DFT results

At the PET-OMat-S+D3(BJ) (machine-learned potential) level, CdI2-type SnSe<sub>2</sub> (+4.5% shear strain between [11-20] and [1-100]) shows a minimum optical phonon frequency ω<sub>min</sub> at the Γ point (imaginary modes negative) of 118.7 cm^-1.

At the r2SCAN meta-GGA level, Ba<sub>4</sub>As<sub>2</sub>HBr in R-3m, rhombohedral (+1.5% biaxial strain in the (0001) plane) shows a theoretical bandgap of 1.58 eV.

At the r2SCAN meta-GGA level, NiRhAl<sub>2</sub> in P4/mmm, tetragonal shows a heat of formation of -0.88 eV per atom.

According to PET-OMat-S (machine-learned potential), Nb<sub>2</sub>OsNiSn<sub>2</sub> in I-42d, tetragonal has a shear modulus (VRH average) of 60.70 GPa, a Young's modulus (Voigt–Reuss–Hill average) of 161.5 GPa, a C<sub>11</sub> of 248.9 GPa, a C<sub>12</sub> of 111.9 GPa, a C<sub>13</sub> of 115.3 GPa and a C<sub>33</sub> of 244.5 GPa.